1. interstitial F at the (211) twin boundary in θ-CuAl2, 0.74 nm² per solute atom: r2SCAN (remark: not checked against measurements) solute-induced change in the work of separation per solute atom in the Rice-Wang model, solute staying where cleavage leaves it (negative = embrittling) -0.80 eV, Δ(2γ_int), solute left at its as-cleaved site -0.17 J m-2, segregation energy to the free surface from an interstitial site in bulk CuAl2, solute left where cleavage leaves it (negative if bound) -1.27 eV
2. S-doped Σ9 (114)[1-10] symmetric tilt grain boundary in bcc Mo, 0.84 nm² per solute atom: r2SCAN (remark: only its sign was checked against measurements) Rice-Wang change in work of separation per solute atom, solute at its most stable site on either fracture surface (negative if embrittling) -2.14 eV, change in work of separation per unit area (solute at its most stable site on either fracture surface) -0.41 J m-2
3. C at the Σ3 (112)[1-10] symmetric tilt grain boundary in fcc Ir, one solute atom per 0.72 nm²: RPBE (remark: only its sign in r2SCAN was checked against measurements) Rice-Wang change in work of separation per solute atom, solute at its most stable site on either fracture surface (negative if embrittling) -1.40 eV
4. Se at the Σ5 (310)[001] symmetric tilt grain boundary in fcc Cu, one solute atom per 0.81 nm²: RPBE (remark: only its sign in r2SCAN was checked against measurements) Rice-Wang change in work of separation per solute atom, solute at its most stable site on either fracture surface (negative if embrittling) -1.63 eV
5. Cl substituting for Ru at the Σ7 (321)[-111] symmetric tilt grain boundary in CsCl-type RuAl, 1.00 nm² per solute atom: RPBE (remark: not checked against measurements) solute-induced change in the work of separation per solute atom in the Rice-Wang model, solute staying where cleavage leaves it (negative = embrittling) -2.94 eV
6. Co in the symmetric tilt Σ3(111)/[1-10] GB of fcc Rh, 0.75 nm² per solute atom: r2SCAN (remark: only its sign was checked against measurements; the host has moments that may be an artifact) Rice-Wang change in work of separation per solute atom, solute at its most stable site on either fracture surface (negative if embrittling) -0.20 eV, change in work of separation per unit area (solute at its most stable site on either fracture surface) -0.04 J m-2
7. N at the Σ7 (0001) twist boundary in hexagonal close-packed Ru, 1.33 nm² per solute atom: RPBE (remark: only its sign in r2SCAN was checked against measurements) Rice-Wang change in work of separation per solute atom, solute at its most stable site on either fracture surface (negative if embrittling) -1.64 eV
8. W at the Ru(0001)/TiN(111) coincidence interface with N-terminated TiN, areal solute density 1/1.01 nm⁻², commensurate 16:13 surface cells, θ = 13.9°, ε(TiN) = 0.3%, 0.3%: RPBE (remark: the same calculation in r2SCAN missed its lab check; an idealized interface, with no sites tried inside the TiN) Rice-Wang change in work of separation per solute atom, solute on the TiN fracture surface (negative if embrittling) 0.63 eV
9. Bi segregant at the N-terminated Cu(111)/WC-type TaN(0001) coincidence interface, areal solute density 1/0.66 nm⁻², commensurate 4:3 surface cells, θ = 30°, ε(TaN) = -0.6%, -0.6%: PBEsol (remark: the same calculation in r2SCAN missed its lab check; an idealized interface, with no sites tried inside the TaN; the fracture surfaces are metastable) Rice-Wang change in work of separation per solute atom, solute on the TaN fracture surface (negative if embrittling) -2.85 eV
10. Mn substituting for Ru at the coincidence interface of RuAl(110) with Ti-terminated TiN(111), areal solute density 1/1.64 nm⁻², commensurate 13:21 surface cells, θ = 11.3°, ε(TiN) = 1.7%, -1.2%: PBEsol (remark: the same calculation in r2SCAN missed its lab check; an idealized interface, with no sites tried inside the TiN; the conductor would break within itself first) Rice-Wang change in work of separation per solute atom, solute on the RuAl fracture surface (negative if embrittling) -0.41 eV
11. substitutional Cl on the Co site at the Σ3 (112)[1-10] symmetric tilt grain boundary in CoSi2 (fluorite structure), 1.04 nm² per solute atom: RPBE (remark: not checked against measurements; the fracture surfaces are metastable) Rice-Wang change in work of separation per solute atom, solute at its most stable site on either fracture surface (negative if embrittling) -4.72 eV
12. interfacial H at coincident Cu(111)/w-AlN(0001) (Al-terminated), areal solute density 1/0.72 nm⁻², commensurate 13:9 surface cells, θ = 13.9°, ε(AlN) = -2.2%, -2.2%: RPBE (remark: the same calculation in r2SCAN missed its lab check; an idealized interface, with no sites tried inside the AlN; the conductor would break within itself first; includes a transfer of charge that parted faces wouldn't have) Rice-Wang change in work of separation per solute atom, solute on the AlN fracture surface (negative if embrittling) -1.24 eV
13. Co at the coincidence interface of Cu(111) with Ru(0001), one solute atom per 0.72 nm², matched at 13:12 surface cells, rotated by 16.1°, Ru strained by -2.7% and -2.7%: r2SCAN (remark: this method missed its lab check; an idealized interface, with no sites tried inside the Ru; the conductor would break within itself first) Rice-Wang ΔW_sep per solute, solute retained on the cleaved Cu surface (< 0 embrittling) 0.16 eV, work of separation with solute minus that without, per area (solute on the Cu side of the fracture) 0.04 J m-2
14. S substituting for Al at the coincidence interface of NiAl(110) with Si-terminated 3C-SiC(111), one solute atom per 1.16 nm², matched at 10:14 surface cells, rotated by 10.9°, SiC strained by 1.4% and -0.6%: r2SCAN (remark: this method missed its lab check; an idealized interface, with no sites tried inside the SiC) Rice-Wang change in work of separation per solute atom, solute on the NiAl fracture surface (negative if embrittling) -0.15 eV, solute-induced change in the work of separation per unit area, with the solute left on the NiAl fracture surface -0.02 J m-2
15. Ir-substituting S at the [001] symmetric tilt Σ5 (310) grain boundary in CsCl-type IrAl, 0.85 nm² per solute atom: RPBE (remark: not checked against measurements; a lower, rearranged form isn't counted) Rice-Wang change in work of separation per solute atom, solute at its most stable site on either fracture surface (negative if embrittling) -2.03 eV
16. interstitial H at the coincidence interface of tetragonal MoSi2(110) with β-Si3N4(0001), one solute atom per 0.53 nm², matched at 3:1 surface cells, rotated by 29.9°, Si3N4 strained by 3.1% and 2.8%: RPBE (remark: the same calculation in r2SCAN missed its lab check; an idealized interface, with no sites tried inside the Si3N4; the fracture surfaces are metastable; includes a transfer of charge that parted faces wouldn't have) Rice-Wang change in work of separation per solute atom, solute on the Si3N4 fracture surface (negative if embrittling) -0.72 eV
17. P at the coincidence interface of Mo(001) with TiN(001), one solute atom per 0.79 nm², matched at 8:9 surface cells, rotated by 45°, TiN strained by -0.7% and -0.7%: RPBE (remark: the same calculation in r2SCAN missed its lab check; an idealized interface, with no sites tried inside the TiN) Rice-Wang ΔW_sep per solute, solute retained on the cleaved Mo surface (< 0 embrittling) -0.88 eV
18. substitutional Cl on the Ru site at the RuAl(110)/Ti(0001) coincidence interface, one impurity atom per 1.26 nm², near-coincidence match of 10:18 surface cells, in-plane rotation 5.3°, misfit accommodated by straining the titanium -2.2% and -4.2%: PBEsol (remark: the same calculation in r2SCAN missed its lab check; an idealized interface, with no sites tried inside the Ti; a lower structure may exist; a lower, rearranged form isn't counted; the conductor would break within itself first) Rice-Wang change in work of separation per solute atom, solute on the RuAl fracture surface (negative if embrittling) -2.98 eV
19. Sb substituting for Si at the metastable form of the coincidence interface of Si-terminated NiSi2(111) with O-terminated α-quartz SiO2(0001), areal solute density 1/0.88 nm⁻², commensurate 7:4 surface cells, θ = 19.1°, ε(SiO2) = 2.4%, 2.4%: r2SCAN (remark: this method missed its lab check; an idealized interface, with no sites tried inside the SiO2; the partner has distorted; the clean interface may be only metastable; the fracture surfaces are metastable; the conductor would break within itself first; the bare oxygen-rich face may have a lower form) Rice-Wang change in work of separation per solute atom, solute on the NiSi2 fracture surface (negative if embrittling) -0.64 eV, solute-induced change in the work of separation per unit area, with the solute left on the NiSi2 fracture surface -0.12 J m-2
20. Mo-doped coincidence interface between Ru(0001) and Ti(0001), one impurity atom per 1.01 nm², near-coincidence match of 16:13 surface cells, in-plane rotation 13.9°, misfit accommodated by straining the titanium 2.2% and 2.2%: PBEsol (remark: the same calculation in r2SCAN missed its lab check; an idealized interface, with no sites tried inside the Ti; the conductor would break within itself first) Rice-Wang ΔW_sep per solute, solute retained on the cleaved Ti surface (< 0 embrittling) 1.96 eV
21. N at the coincidence interface of Mo(110) with N-terminated wurtzite AlN(000-1), areal solute density 1/0.84 nm⁻², commensurate 6:5 surface cells, θ = 19.5°, ε(AlN) = 1.4%, -0.6%: PBEsol (remark: the same calculation in r2SCAN missed its lab check; an idealized interface, with no sites tried inside the AlN) Rice-Wang ΔW_sep per solute, solute retained on the cleaved Mo surface (< 0 embrittling) -0.90 eV
22. Cu substituting for Si at the (211) twin boundary in C11b MoSi2, one solute atom per 0.85 nm²: PBEsol (remark: not checked against measurements) Rice-Wang change in work of separation per solute atom, solute at its most stable site on either fracture surface (negative if embrittling) 0.22 eV
23. interstitial H at the coincidence interface of B20 CoSi(001) with TiN(001), areal solute density 1/0.77 nm⁻², commensurate 4:9 surface cells, θ = 0°, ε(TiN) = -2.4%, -2.4%: RPBE (remark: the same calculation in r2SCAN missed its lab check; an idealized interface, with no sites tried inside the TiN; the interface was relaxed in a higher electronic state; the host has moments that may be an artifact) Rice-Wang change in work of separation per solute atom, solute on the TiN fracture surface (negative if embrittling) 0.09 eV
24. C-doped Σ9 (114)[1-10] symmetric tilt grain boundary in bcc W, 0.85 nm² per solute atom: RPBE (remark: only its sign in r2SCAN was checked against measurements) Rice-Wang change in work of separation per solute atom, solute at its most stable site on either fracture surface (negative if embrittling) -0.01 eV
25. As substituting for Si at the Σ5 (210)[001] symmetric tilt grain boundary in fluorite NiSi2, one solute atom per 1.30 nm²: PBEsol (remark: not checked against measurements; the cut leaves faces that lie above the crystal's plain ones) solute-induced change in the work of separation per solute atom in the Rice-Wang model, solute staying where cleavage leaves it (negative = embrittling) -0.42 eV
26. interstitial O at the coincidence interface of B20 CoSi(001) with Ta-terminated WC-type TaN(0001), areal solute density 1/1.54 nm⁻², commensurate 8:21 surface cells, θ = 0°, ε(TaN) = -0.5%, -1.5%: r2SCAN (remark: this method missed its lab check; an idealized interface, with no sites tried inside the TaN; may not be fully relaxed; the host has moments that may be an artifact; the interface was relaxed in a higher electronic state; the conductor would break within itself first) Rice-Wang change in work of separation per solute atom, solute on the TaN fracture surface (negative if embrittling) -3.06 eV, solute-induced change in the work of separation per unit area, with the solute left on the TaN fracture surface -0.32 J m-2
27. interfacial P in the Rh(111)/N-TiN(111) coincidence interface (N-terminated TiN), areal solute density 1/1.00 nm⁻², commensurate 16:13 surface cells, θ = 13.9°, ε(TiN) = -0.4%, -0.4%: PBEsol (remark: the same calculation in r2SCAN missed its lab check; an idealized interface, with no sites tried inside the TiN) Rice-Wang change in work of separation per solute atom, solute on the TiN fracture surface (negative if embrittling) -1.36 eV
28. P-for-Ru substitution at the CSL interface of RuAl(110) and 3C-SiC(111) (Si-terminated), areal solute density 1/1.64 nm⁻², commensurate 13:20 surface cells, θ = 16.1°, ε(SiC) = 0.8%, -1.3%: r2SCAN (remark: this method missed its lab check; an idealized interface, with no sites tried inside the SiC; the host has moments that may be an artifact; includes a transfer of charge that parted faces wouldn't have) Rice-Wang change in work of separation per solute atom, solute on the SiC fracture surface (negative if embrittling) -1.53 eV, solute-induced change in the work of separation per unit area, with the solute left on the SiC fracture surface -0.15 J m-2
29. interstitial C at the Σ11 (113)[1-10] symmetric tilt grain boundary in L12 Al3Sc, 1.11 nm² per solute atom: RPBE (remark: not checked against measurements) Rice-Wang change in work of separation per solute atom, solute at its most stable site on either fracture surface (negative if embrittling) -0.27 eV
30. S substituting for Si at the (110) twin boundary in MnP-type NiSi, one solute atom per 0.68 nm²: PBEsol (remark: not checked against measurements; the fracture surfaces are metastable) solute-induced change in the work of separation per solute atom in the Rice-Wang model, solute staying where cleavage leaves it (negative = embrittling) -1.12 eV
31. As replacing Si at the coincidence interface between Si-terminated CoSi2(111) and Si-terminated 3C-SiC(111), areal solute density 1/1.10 nm⁻², commensurate 9:13 surface cells, θ = 13.9°, ε(SiC) = 1.5%, 1.5%: r2SCAN (remark: this method missed its lab check; an idealized interface, with no sites tried inside the SiC; includes a transfer of charge that parted faces wouldn't have) Rice-Wang change in work of separation per solute atom, solute on the SiC fracture surface (negative if embrittling) -0.62 eV, solute-induced change in the work of separation per unit area, with the solute left on the SiC fracture surface -0.09 J m-2
32. H at the coincidence interface of Mo(110) with N-terminated WC-type TaN(0001), one solute atom per 1.05 nm², matched at 15:14 surface cells, rotated by 0.4°, TaN strained by 1.4% and -0.7%: RPBE (remark: the same calculation in r2SCAN missed its lab check; an idealized interface, with no sites tried inside the TaN; the fracture surfaces are metastable) Rice-Wang ΔW_sep per solute, solute retained on the cleaved Mo surface (< 0 embrittling) -0.64 eV